Q: What does r²SCAN+rVV10 give for one Ne atom in amorphous-phase SiO$_2$ (saddle-point configuration at one amorphous cell's Si7O7 ring bottleneck, nearest atom 2.26 Å from the center in the gas-free matrix, minimum penetrant–matrix distance Ne–O 2.43 Å) (remark: a learned potential made the glass)?
A: The harmonic wavenumber of the guest with the glass held still (highest mode) is 240 cm-1 and the harmonic wavenumber of the guest with the glass held still (2nd highest mode) is 180 cm-1.